Simulation summary

When a nitrogen–titanium defect pair (N_O–Ti_In) in bixbyite In₂O₃ (charge 0, on the In site with 6 O at 2.13 to 2.23 Å, atom: In with 5 O at 2.14 to 2.24 Å and 1 N at 2.24 Å, 2.2 Å from the defect) is calculated with r2SCAN, the QTAIM atomic charge of In in the ground state is 1.89 e and the shift in the QTAIM atomic charge of In from its value in the defect-free crystal is -0.04 e.

We ran r2SCAN on r2SCAN+rVV10 geometries on a surface In atom (bonded to 3 P, and to N of the adsorbate; 0.4 Å below the adsorbate-free surface's top heavy atom) beside the adsorbed product of the step Ti(NMe2)4 → Ti(NMe2)3* + NMe2* on bare InP(110) surface (coverage = 0.68/nm2) (remark: the product may have lower forms) and found that its Q_Bader of In (ground state) is 0.98 e and its final-state partial charge on In from Bader analysis, including the charge of the core hole is 1.13 e.